Calculated properties

[HISS] Al3Ga2As4N (R3m, #160): calculated bandgap = 0.50 eV
[HISS] LaScAl2 (Fm-3m), on the lattice of LaScZn2: calculated bandgap = 0.00 eV
[HISS] FeVY2O2Se4 (C2/m, #12) (remark: doubtful: the cell isn't fully relaxed): calculated bandgap = 0.00 eV
[DD-RSH-CAM] hexagonal La2O3, -1.5% uniaxial strain along [11-20]: calculated bandgap = 6.45 eV [observed: unstrained La2O3 (P-3m1): band gap 5.5 eV]
[DFT (PBEsol)] ordered Hg0.75Zn0.25Te (I-42m, #121): calculated bandgap = 0.00 eV
[DFT-LDA] cubic K2SiH6 (Fm-3m, #225): calculated bandgap = 1.65 eV
[r2SCAN meta-GGA] Sn2CdAs2 (R-3m, #166), +1.5% shear strain between [11-20] and [1-100]: calculated bandgap = 0.00 eV
[r2SCAN+D4] wurtzite CdO, +4.5% biaxial strain in the (10-10) plane (remark: doubtful: the gap is so narrow that the bands may be crossed or inverted): calculated bandgap = 0.12 eV [observed: CdO (Fm-3m): optical gap 2.3 eV (undoped)]
[LDA+U] ZnAl2Se3S (Cm): calculated bandgap = 2.19 eV
[HSE06 hybrid DFT] MnAgCuSiTe4 (I-4, #82), on the lattice of CuAgHgSiTe4: calculated bandgap = 1.29 eV
[HSE06 hybrid DFT] Nb3Au (Cmmm): calculated bandgap = 0.00 eV [observed: Nb3Au (phase not stated): band gap 0 eV (a metal, no gap)]
[rev-vdW-DF2] ZnHg2Cd2S5 (Cm, #8): calculated bandgap = 0.36 eV